| formula | system | functional | remark | activation energy from the adsorbed reactant [eV] |
|---|---|---|---|---|
| MoO2F2* → MoOF2* + O* on Mo(110) precovered with 10.7 CO/nm² | 1.12 nm² cell | r²SCAN+rVV10//rev-vdW-DF2 | the same calculation in rev-vdW-DF2 missed its lab check on clean surfaces' barriers; the layer rearranges into a higher form than its reference, and a lower one may exist | 1.29 |
| the reaction Ru(Me-amd)2(CO)2* → Ru(Me-amd)2(CO)* + CO* on Ru(10-15) precovered with 1.8 Me-amd per nm² | 1.69 nm² cell, Me-amd: N,N'-dimethylacetamidinate | RPBE//rev-vdW-DF2 | the reactant is unbound in this method, so this means little | 0.71 |
| dissociation of adsorbed Ir(cyclo[CCHCHCHCH])(C2H4)2 into Ir(C2H4)2* and cyclo[CCHCHCHCH]* on Ir(100) | - | RPBE//rev-vdW-DF2 | an adsorbate's ring lies on the surface, and has nearly left its metal | 0.47 |
| breakup of surface-bound RhCl(CO)2 into adsorbed RhCl(CO) and CO fragments on the (211) face of rhodium already carrying 7.5 CH3 per square nanometer | 1.07 nm² cell | RPBE//rev-vdW-DF2 | the layer rearranges into a higher form than its reference, and a lower one may exist; the reactant is unbound in this method, so this means little | 0.51 |